According to r2SCAN meta-GGA, orthorhombic Sn$_{3}$S in Pmm2, No. 25 (+1% biaxial strain in the (001) plane) has a cell volume per atom of 27 Å^3/atom. According to r2SCAN meta-GGA, tetragonal ZrVNi$_{2}$Si$_{4}$ in P4mm, No. 99 has a density of states N(E) averaged over approximately E$_{F}$ ± 0.2 eV of 0.402 states/eV per atom, a spin polarization P close to the Fermi level of 2.52 % and a largest atomic spin magnetic moment of 0.420 μB. At the r2SCAN meta-GGA level, trigonal Ga$_{4}$AlBAs$_{6}$ in P3m1, No. 156 shows a cell volume per atom of 21 Å^3/atom. According to HISS+SOC, tetragonal LaAu$_{2}$Li$_{2}$ in I4/mmm, No. 139 (+1.6% biaxial strain in the (001) plane) has a cell volume per atom of 22 Å^3/atom. According to DFT (PBEsol), monoclinic Zn$_{4}$S$_{3}$Te in Pm, No. 6 has a hole effective mass m$_{h}$* harmonically averaged over directions of 0.308 mₑ, a polycrystalline shear modulus in the Voigt-Reuss-Hill approximation of 30.16 GPa, a Young's modulus (Voigt–Reuss–Hill average) of 78.89 GPa, a ν (Hill average) of 0.308 and a polycrystalline longitudinal elastic wave velocity v$_{l}$ of 4.782 km s⁻¹. According to WC, IrPd2 in I4/mmm has a density of states N(E) averaged over approximately E$_{F}$ ± 0.2 eV of 1.800 states/eV per atom and a mean carrier speed at the Fermi energy of 3.164 10⁵ m/s. According to r2SCAN+D3(BJ), CCl2F2 in Fdd2 (at 4 GPa) has a conduction-band effective mass of 2.13 mₑ. At the PET-MAD-S 1.6 (machine-learned potential) level, tetragonal YIn$_{2}$AlAs$_{4}$ in I4/mmm, No. 139 shows a cell volume per atom of 23 Å^3/atom. According to HSE06 hybrid DFT, orthorhombic Y$_{3}$NbO$_{7}$ in Cmcm, No. 63 (+1.6% biaxial strain in the (001) plane) has a calculated E$_{g}$^dir of 4.615 eV, a hole effective mass m$_{h}$* harmonically averaged over directions of 1.802 mₑ, an E$_{strain}$ of 5.717 meV per atom and an average in-plane normal stress (+ tensile, − compressive) of 4.310 GPa. At the HISS level, triclinic InSbSe$_{4}$ in P$\bar{1}$, No. 2 shows a calculated energy band gap of 0.0 eV. According to PBEsol+DMFT, WMoSi4C6 in P3m1 has a calculated energy band gap of 0.0 eV. According to DFT (PBEsol), monoclinic Co$_{4}$Pd$_{3}$Pt$_{2}$ in C2/m, No. 12 has a cell volume per atom of 13 Å^3/atom.